First-principles data

## zinc-blende gallium antimonide [No. 216], Ga-site Cu (Cu_Ga), charge -2, atom: Ga with 4 Sb at 2.63 to 2.67 Å, 4.3 Å from the defect
r²SCAN results
ground-state q_Bader(Ga): 0.30 e

## Al(N(CH3)2)3 adsorbed on Al-terminated RuAl(100) precovered with 2.5 (Cp) per nm², 1.61 nm² cell
rev-vdW-DF2 results
q_ads (Bader): -0.43 e
ΔWF on adsorption: 0.02 eV
highest harmonic wavenumber of the adsorbate: 3083 cm-1

## a free-standing (001) film of 6 cation layers cut from polar orthorhombic (Pca21) Hf0.5Zr0.5O2, polar axis c, Hf and Zr in alternate planes, 1×2 cell, with 2 × (OH⁻ added on the positive face and H⁺ added on the negative face), doped with 2 Lu for Hf and 1 O vacancy per 53 Å² cell, dopants in the outermost cation layer at the polarization's positive face
one-shot HSE06 on r²SCAN+rVV10 orbitals and geometries results
remark: not checked against measurements; includes a lasting rearrangement of the host
Lu dopant solution energy vs. bixbyite Lu2O3 taken in and monoclinic HfO2 expelled: -0.107 eV per Lu

## the reaction Ir(MeCp)(cod)* → Ir(cyclo[C(CH2)CHCHCHCH])(cod)* + H* on Ir(111), cod: 1,5-cyclooctadiene
harmonic transition-state theory on RPBE//rev-vdW-DF2 results
remark: an adsorbate's ring lies on the surface, and has nearly left its metal
log10 of the reverse rate coefficient in s⁻¹ per surface site at 300 °C, for unit coverages of the reacting species: -3.7

## Al-terminated NiAl(100) with an adlayer of NH2, 1.0 nm² cell
r²SCAN+rVV10//rev-vdW-DF2 results
remark: not checked against measurements; at best metastable in rev-vdW-DF2; a forced packing, past saturation
E_f per adsorbate at 14.1 nm⁻² (average, referenced to NH3(g) and H2(g)): -0.74 eV

## reaction Ni(tmeda)Cl2* → Ni(CH3N(CH2)CH2CH2N(CH3)CH3)Cl2* + H* on Ni/Si-terminated NiSi(111) precovered with 2.6 N(CH3)2 per nm², 1.54 nm² cell, tmeda: tetramethylethylenediamine
optB88-vdW//rev-vdW-DF2 results
remark: the same calculation in rev-vdW-DF2 missed its lab check on clean surfaces' barriers; the barrier may be too low, as DFT didn't follow the whole path; it binds differently on the clean surface
transition-state destabilization relative to the clean surface, both energies referenced to the gas (positive = less stable): 0.79 eV

## non-crystalline Zr2Al2O7, reaction Zr-O + NH3 → Zr-NH2 + H-O of one molecule with one Zr-O bond, at one 2.02 Å bond picked as typical, with the attacked Zr bonded to 7 O, and the leaving O to 1 Al and 2 Zr at angles of 106° and 121° to the bond
r²SCAN+rVV10 results
remark: a learned potential made the glass; other bonds change too; the attacked bond doesn't fully break; includes a lasting rearrangement of the glass
ZPE correction to the TS energy (relative to the gas-phase molecule and the empty glass): -0.01 eV
change in zero-point energy on reaction (from the free molecule and the empty glass): 0.09 eV

## H-terminated Si(100)-(2×1) with one H per dimer atom, reaction Si-H* + Cu(hfac)2 → Si-Cu(hfac)* + Hhfac (ligand exchange on a hydrogen-ended surface), 1.18 nm² cell
transition-state theory on r²SCAN+rVV10 results
remark: not checked against measurements; crowded by its periodic images; the products lie above the transition state
log10 k_ads→TS (k in s⁻¹) at 100 °C: -2.1
log10 k_ads→TS (k in s⁻¹) at 200 °C: 1.2
log10 k_ads→TS (k in s⁻¹) at 300 °C: 3.3
log10 k_ads→TS (k in s⁻¹) at 400 °C: 4.7

## wurtzite beryllia [No. 186], Be-site B adjacent to Be-site B (B_Be–B_Be), charge 0, C1 symmetry
PBEsol at r²SCAN's lattice results
length of the shortest B–O bond at the defect center: 1.413 Å
⟨d(B–O)⟩ (2 neighbors, defect B with the larger minimum B–O distance): 1.512 Å

## an extra O atom in amorphous Ni55W45, in one cell, at the highest saddle of the easiest endless path, with nearby atoms Ni 1.85, W 2.04, W 2.05, W 2.07, Ni 2.14, W 2.49 Å away, without zero-point energy
PBEsol on rescaled r²SCAN geometries results
remark: not checked against measurements; the glass itself settled at a site, which makes this unsure; a most stable site has a host atom moved to another place, and a lower one may have been missed; for H in metallic glasses such barriers are mostly above the measured ones; a learned potential made the glass
energy barrier to diffusion E_diff: 1.80 eV

## amorphous mixed oxide of indium, gallium and zinc in the atomic proportions 1:4:1, O atom (neighbours Ga at 1.83 Å (which has 4 O), Ga at 1.99 Å (5 O), Zn at 2.09 Å (4 O); 3.23 Å from the defect) at an O vacancy (charge 0; the missing O was bonded to 2 Ga and 1 Zn; nearest metals Zn at 1.3 Å, Ga at 1.5 Å, Ga at 2.9 Å, Ga at 3.2 Å and Ga at 3.3 Å), 1 eV broadening, energy scale calibrated to ZnO's measured peak
r²SCAN with a full core hole results
remark: not checked against measurements; a learned potential made the glass
σ_peak (O K-edge absorption, 1st of 3 peaks): 1.32 Mb
X-ray absorption cross-section σ at the 2nd of 3 O K-edge peaks: 0.56 Mb
maximum cross-section of the 3rd of 3 peaks in the O K-edge absorption spectrum: 0.55 Mb

## a-InGaO (In:Ga = 1:1), In atom (bonded to 5 O; 3.40 Å from the defect) at an O vacancy (charge 0; the missing O was bonded to 2 In and 2 Ga; nearest metals In at 2.0 Å, Ga at 2.0 Å, Ga at 2.4 Å, In at 2.9 Å and In at 3.4 Å)
HSE06 on r²SCAN geometries results
remark: such values missed their lab check, which had only other elements; a learned potential made the glass
¹¹⁵In quadrupolar coupling constant C_Q: -111 MHz

## bare Cu(100), N atom (in NH2; bonded to 2 H, and to 2 Cu of the surface; one of 2 alike) of the adsorbed product of the step N2H4 → NH2* + NH2* (N2H4 dissociates at its N-N bond), coverage 0.99 per nm²
RPBE ΔSCF on r²SCAN+rVV10 geometries results
remark: the product may have lower forms
binding energy of the N 1s photoemission line (zero at the Fermi level, calibrated using one measured line): 397.67 eV

## monoclinic hafnia [No. 14], Hf-site Sc adjacent to Hf-site La (Sc_Hf–La_Hf), charge -1, spin 1/2, about C1 symmetry, nucleus: Hf with 7 O at 2.01 to 2.32 Å, 2.07 Å from the atom with the most spin
r²SCAN on HSE06 geometries results
remark: this charge is never the stable one; the isotropic part lacks core polarization
¹⁷⁷Hf isotropic hyperfine parameter a_iso: -20.8 MHz
axial part (A∥ − A_iso)/2 of the ¹⁷⁷Hf hyperfine tensor: -0.79 MHz

## molybdenum (Mo) [No. 229], random substitution of molybdenum by platinum, 3.0 per 100 lattice sites
PBEsol results
crystallographic density D_x: 10.8 g cm⁻³
volume change relative to the perfect crystal with the same number of lattice sites (uncertainty at least 0.5 percentage points): -0.1 %

## Si DB backed by three Si atoms near the Si(001)/HfSiO4 interface, 0.6 Å into the Si from interface 1, the upper (001) face of Si against HfSiO4, total charge 0, reaction: Si• + H2S → Si-SH + H
LC-ωPBE results
remark: one path at one site in one model; the released atom ends up bonded, not free; an end point may not be fully relaxed; the path dips below its start; not checked against measurements
reaction energy ΔE_r (E_FS − E_IS): 0.41 eV